At the PET-OMAD-S (machine-learned potential) level, the (10-10) facet of gallium nitride (5.6 Å slab) shows an E_surf of 1.58 J/m^2. At the MACE-MPA-0 (machine-learned potential) level, the (11-20) facet of ordered Zr0.5Ti0.5N (space group R-3m, rhombohedral) (7.8 Å slab) shows an E_surf of 2.38 J/m^2. At the PBEsol level, the (010) facet of Cd2HgSTe2 (space group Imm2, orthorhombic) (6.7 Å slab) shows an E_surf of 0.29 J/m^2. According to PBEsol, the (010) facet of RuY3 (space group Pnma, orthorhombic) (9.1 Å slab) has an E_surf of 1.10 J/m^2.